Simulation summary

Q: What does r2SCAN+rVV10 give for C12H10N4 (space group P21/c)?
A: The electron mass (along a) is 4.9 m_e and the electron mass (along c) is 48 m_e.

Task: estimate the r2SCAN+rVV10 result for Rb3H2I3 (space group P-1).
Answer: electron mass (at 24° from [1−10]) 0.37 m_e, electron mass (at 20° from [110]) 0.50 m_e and electron mass (at 11° from [011]) 0.79 m_e

Q: What does r2SCAN+rVV10 give for S3 Sb2 (space group C2/m)?
A: The electron mass (at 29° from a) is 0.39 m_e, the electron mass (along b) is 0.43 m_e and the electron mass (at 29° from the normal to the ab plane) is 0.82 m_e.

Task: estimate the r2SCAN+U result for Na2 Ni1 O4 Pt1 (space group P2/m).
Answer: electron mass (along b) 0.78 m_e, electron mass (at 15° from the normal to the bc plane) 1.2 m_e and electron mass (at 15° from c) 1.9 m_e

Q: What does r2SCAN+rVV10 give for C16H14N4O5 (space group P-1)?
A: The electron mass (at 4° from a) is 1.8 m_e and the electron mass (at 9° from the normal to the ac plane) is 4.2 m_e.

Q: What does r2SCAN+rVV10 give for Cs2NaCaBr5 (space group Cmc21)?
A: The electron mass (along a) is 0.34 m_e, the electron mass (along b) is 0.51 m_e and the electron mass (along c) is 0.53 m_e.

Task: estimate the r²SCAN result for LiMgAsO4 (space group Pnma).
Answer: electron mass (along c) 0.49 m_e, electron mass (along a) 0.53 m_e and electron mass (along b) 0.54 m_e

Task: estimate the r2SCAN+rVV10 result for C3H12BN (space group R3m).
Answer: electron mass (in the ab plane) 1.3 m_e and electron mass (along c) 1.6 m_e